Calculated properties

tetragonal Co2NbNi (space group P4/mmm) / PET-OMat-S (machine-learned potential) / enthalpy of formation: -0.19 eV/atom
FeAu7 (space group I4/mmm) / HSE06 / enthalpy of formation: 0.00 eV/atom
La4Zn2Al (space group R-3m) / r²SCAN / enthalpy of formation: -0.24 eV/atom
tetragonal Co2NiW (space group P4/mmm) / MS1 / enthalpy of formation: 0.03 eV/atom